Computed values

Formula & Space group & Method & Cell volume per atom [A^3/atom] \\
\hline
Rb$_2$CaSnTe$_4$ & I$\bar{4}$2m, no. 121 & PBEsol & 36.6 \\